Calculated properties

Q: What does HSE06 give for the Fe_Ga-Be_Ga complex in β-gallium oxide (net charge -1, electron spin 5/2, host Ga sites with 4 bonds to O averaging 1.84 Å and 6 averaging 2.00 Å, symmetry close to C1)?
A: The net spin on all the Be atoms is 0.01 electrons, the net spin on all the Fe atoms is 4.29 electrons, the net spin on all the Ga atoms is 0.03 electrons and the net spin on all the O atoms is 0.68 electrons.